Simulation summary

Formula & Symmetry & Case & Functional & Remark & Result \\
\hline
hydrogen interstitial (H_i) in a-In-Ga-Zn-O with In:Ga:Zn = 3:1:1 & - & site average & HISS & a learned potential made the glass; not checked against measurements; some of its traps are shallow in r2SCAN, and may ionise in a larger cell & transition level below conduction band (+1/-1) -0.65 eV; transition level below conduction band (+1/-1, after any downhill hop at each charge) -0.64 eV \\
InP (indium phosphide) & F$\bar{4}$3m, #216 & Mn substituting for In at the (110) antiphase boundary, translated along the interface relative to the ideal geometry, total charge -1 & r2SCAN & - & magnetic moment of Mn (on the site nearest the fault plane) 4.34 μB; magnetic moment of Mn (far from the fault) 4.36 μB \\
surface-fluorinated monoclinic HfO$_2$($\bar{1}$11) (F coverage: 18.3 atoms/nm²) & - & reaction Hf* + 4 F* + SiCl4(g) → Hf vacancy + HfF3Cl(g) + SiFCl3(g) at a top Hf atom (originally bonded to already come out onto the surface, 6.3 Å from its site, and has 6 F), with surface reconstruction, 1.31 nm² surface cell & RPBE//r2SCAN+rVV10 & r2SCAN+rVV10 missed its lab check on which materials etch; the surface has many rebuilt forms, and lower ones may exist; the surface is metastable, as it has a lower form & overall reaction energy per atom removed 0.79 eV \\
low-density a-InGaZnO$_4$ (ρ = 5.24 g/cm³) & - & O atom (bonded to 2 Ga; 2.94 Å from the defect) at interstitial H (charge -1; as H on metal; nearest metals In at 1.7 Å, Ga at 3.1 Å, Ga at 3.5 Å, Zn at 3.7 Å and Ga at 3.7 Å) & r2SCAN & such values missed their lab check; a learned potential made the glass; usually not the lowest form at this charge & quadrupole coupling C_Q of ¹⁷O -6.19 MHz; field-gradient asymmetry η 0.34 \\